First-principles data

1. wurtzite ZnO with Ca on 25% of the cation sites, (0001) film at -2% biaxial strain, one quasi-random Zn36Ca12O48 cell, single domain: r2SCAN+rVV10 clamped-ion piezoelectric constant e33 -0.61 C/m², internal-strain part of the piezoelectric constant e33 2.07 C/m², clamped-ion elastic constant C33 273 GPa
2. polar orthorhombic (space group No. 29) ZrO2 co-substituted with Y (3.12% of cation sites) and Gd (3.12% of cation sites) plus compensating O-site vacancies (1.56% of O sites), zero external stress, one Zr30YGdO63 SQS supercell, one domain, index 1 for the long axis and 3 for the polar axis, pointing along P relative to fluorite: r2SCAN+rVV10 clamped-ion piezoelectric constant e33 0.61 C/m², internal-strain part of the piezoelectric constant e33 -2.20 C/m², clamped-ion elastic constant C33 415 GPa